BN (space group F-43m), Co on B's site
functional: r²SCAN, against HSE06's band edges
defect donor level below the conduction band edge: 4.07 eV
acceptor CTL w.r.t. VBM: 2.78 eV
depth of the deepest CTL from the closest band edge: 2.78 eV

trigonal Ca24 Co5 Cr1 O36 (space group P-3, No. 147)
functional: r²SCAN+U
remark: the magnetic order is undecided
net magnetic moment μ: 0.05 μB/atom

tetragonal F2 Fe2 O1 Se2 Sr2 (space group I4/mmm, No. 139), Ga_i
functional: r²SCAN
remark: with the framework broken
binding energy for single-Ga insertion: -2.95 eV

orthorhombic Bi2 Pb2 S5 (space group Pnma, No. 62)
functional: r²SCAN+rVV10
bulk modulus K: 39 GPa

cubic Br3 La3 P1(210) surface (space group I4_132, No. 214)
functional: r²SCAN
remark: perhaps lowered by a distortion
surface energy σ: 0.55 J m-2

tetragonal N1 Ta2 Zr1(001) surface (space group P4/nmm, No. 129)
functional: r²SCAN
r2SCAN energy change on adsorption of H2 without dissociation: -0.20 eV

rhombohedral Ge2 Mn1 Rh4(11-20) surface (space group R-3m, No. 166)
functional: r²SCAN
vacuum work function: 4.61 eV

Zr4Ga3Ge (space group Pmm2), (111) surface, slab: large
functional: r²SCAN
energy of hydrogen adsorption with the regularized-restored SCAN (r²SCAN) functional: -0.79 eV
energy of nitrogen adsorption with the regularized-restored SCAN (r²SCAN) functional: -2.02 eV
E_ads(H) − E_ads(N) (r2SCAN): 1.23 eV